DFT results

When KZnP (P63/mmc) is calculated with GGA-PBE, the net magnetization is 0.0 μ_B/atom.

We ran r²SCAN on HfRh3B (Pm-3m) and found that its net magnetization is 0.0 μ_B/atom.

We ran r2SCAN+rVV10 on CsBeVS4 (I-4) and found that its net magnetization is 0.0 μ_B/atom.

We ran r²SCAN on Na5Mn24O48 (P4/m) and found that its net magnetization is 0.0 μ_B/atom.